1. SiH(CH3)2 adsorbed on W(110): RPBE//rev-vdW-DF2 (remark: the same calculation in rev-vdW-DF2 missed its lab check) formation energy taking CH4(g), SiH4(g) and H2(g) as reference states -0.35 eV
2. interstitial O in amorphous In-Ga oxide (In:Ga = 1:2), at a site where it rests at charge 0 as a peroxide ion, with O bonded to Ga at 1.95 Å, In at 2.36 Å, and O bonded to Ga at 1.91 Å, In at 2.17 Å, Fermi level at the conduction band minimum, against ½O2: DFT-HSE06 (remark: a learned potential made the glass; not checked against measurements, and a related check on crystals missed; one site in one model) defect formation energy, q = 0 1.33 eV
3. fluorine interstitial defect in amorphous In-Ga-Zn oxide of metal composition In:Ga:Zn = 4:1:1, fluoride site at q = -1, F–In bond lengths 2.20 and 2.26 Å, Fermi level at the CBM, referenced to ½F2: DFT-r2SCAN (remark: a learned potential made the glass; not checked against measurements; one site in one model; includes a lasting rearrangement of the glass) defect formation energy, q = -1 -2.98 eV
4. cyclo[C(CHCH3)CCHCHCH]* on Ni/Si-terminated NiSi(111): RPBE//rev-vdW-DF2 (remark: the same calculation in rev-vdW-DF2 missed its lab check) formation energy relative to CH4(g) and H2(g) 8.40 eV
5. CCHCHCCHC adsorbed on the Ru(0001) surface precovered with 9.8 × 10^14 O atoms/cm², slab area 1.02 × 10⁻¹⁴ cm² per cell: rev-vdW-DF2 (remark: this method missed its lab check on clean surfaces) formation energy relative to CH4(g) and H2(g) 7.61 eV, change in adsorption energy relative to the clean surface (positive = weaker binding) 2.36 eV
6. CHCO on Pt(111): RPBE//rev-vdW-DF2 (remark: the same calculation in rev-vdW-DF2 missed its lab check) formation energy taking CH4(g), H2O(g) and H2(g) as reference states 3.24 eV
7. N dopant at the O site of amorphous In-Ga-O with cation ratio In:Ga = 1:1, threefold O site in the pristine host with Ga at 1.83 Å and In at 2.11 and 2.16 Å, EF = EC, ½N2 and ½O2 as references: DD-PBE0 (remark: a learned potential made the glass; not checked against measurements, and a related check on crystals missed; a single hole may be bound too weakly; one site in one model) defect formation energy, q = 0 4.59 eV
8. SiHI2 adsorbed on Si-terminated CoSi2(111) precovered with 4.0 (Cp) per nm², 1.49 nm² cell: r2SCAN+rVV10//rev-vdW-DF2 (remark: the same calculation in rev-vdW-DF2 missed its lab check on clean surfaces; the layer rearranges into a higher form than its reference, and a lower one may exist) formation energy taking HI(g), SiH4(g) and H2(g) as reference states -1.23 eV